DFT (r2SCAN) run on TiMo2Si6 in C222, (001) surface (remark: on the MoSi2 side of (001), nearest to Mo) finished: Ea(H₂* dissociation, r2SCAN) = 0.31 eV, energy of the H₂ dissociation transition state with the r2SCAN functional = -0.37 eV
DFT (r2SCAN) run on Fe2VAl in Fm-3m, (110) surface (remark: on (110), nearest to V) finished: Ea(H₂* dissociation, r2SCAN) = 0.08 eV, energy of the H₂ dissociation transition state with the r2SCAN functional = -0.20 eV
DFT (r2SCAN) run on B2 AlRh, (110) facet (remark: on (110), nearest to Rh) finished: Ea(H₂* dissociation, r2SCAN) = 0.01 eV, energy of the H₂ dissociation transition state with the r2SCAN functional = -0.56 eV, r2SCAN dissociative adsorption energy of H₂ (adjacent fragments) = -0.93 eV
DFT (r2SCAN) run on Ta4SiSb2 in I4/mcm, (110) surface (remark: on (110), nearest to Ta) finished: Ea(H₂* dissociation, r2SCAN) = 0.06 eV, energy of the H₂ dissociation transition state with the r2SCAN functional = -0.20 eV, r2SCAN dissociative adsorption energy of H₂ (adjacent fragments) = -0.86 eV